Computed values

Compound	Method	Remark	Dens. [g/cm3]	Modulus of elasticity in tension [GPa]	Average cation CN	Mean bond length ⟨d⟩ [Å]	Formation energy [eV/atom]
amorphous Si67Ca28Al5 oxide	r2SCAN+rVV10	a learned potential made the glass	2.591	66.9	4.56	1.918	-3.10